Simulation summary

Calculations on the etch step (*Si)2SiF2 + HF(g) + H2O(g) → (*Si)SiF3 + *SiH + H2O(g) (HF breaking the Si-Si back bond, with H2O as the proton's relay; once the site has reacted with 1 HF) on (111) surface of silicon with one H atop every top-layer Si atom (1.15 nm² cell) with transition-state theory on HSE06-D3(BJ)//r2SCAN+rVV10 (remark: r2SCAN+rVV10 missed its lab check on barriers; a lower path may exist) yield a log10 of the rate coefficient in s⁻¹ for crossing the activation barrier from the adsorbed state, 25 °C of -14.6, a log10 of the rate coefficient in s⁻¹ for crossing the activation barrier from the adsorbed state, 250 °C of -3.9 and a log10 of the rate coefficient in s⁻¹ for crossing the activation barrier from the adsorbed state, 600 °C of 1.9.
With HSE06, we obtain for a Mn-for-Ga substitution (Mn_Ga) in InGaZnO₄ (P2/m) (with its cations ordered, in its lowest form at each charge) (remark: the supercell may bias an open shell's anisotropy; not checked against measurements) a formation energy change ΔE_form at the VBM for defect charge +1 and a -1.5% hydrostatic change in cell volume of 7 meV, a formation energy change ΔE_form at the VBM for defect charge +1 and a +1.5% hydrostatic change in cell volume of -7 meV, a formation energy at -2% (001) biaxial strain relative to the unstrained crystal, charge state +1, Fermi level at the valence band maximum of -63 meV, a formation energy at +2% (001) biaxial strain relative to the unstrained crystal, charge state +1, Fermi level at the valence band maximum of 45 meV, a ΔE_f (q = +1, E_F = E_VBM) at -1% strain under uniaxial stress along [100] of -30 meV and a ΔE_f (q = +1, E_F = E_VBM) at +1% strain under uniaxial stress along [100] of 26 meV.
Calculations on the gas-phase reaction P(iBu)3 → P(iBu)2 + iBu with ωB97M-V//PBE0-D3(BJ) yield a bond dissociation enthalpy (BDE) at 298 K of 304.4 kJ/mol, a reaction Gibbs energy, Δ_rG, at T = 298 K and p = 1 bar of 239 kJ/mol, a reaction Gibbs energy, Δ_rG, at T = 500 K and p = 1 bar of 192 kJ/mol and a reaction Gibbs energy, Δ_rG, at T = 700 K and p = 1 bar of 145 kJ/mol.
With RPBE//rev-vdW-DF2, we obtain for the reaction ZrCl* → Zr* + Cl* on Si-terminated ZrSi2(021) (axes c < a < b) (remark: this method puts whole depositions too far uphill) a reaction energy with each species adsorbed separately of 0.89 eV.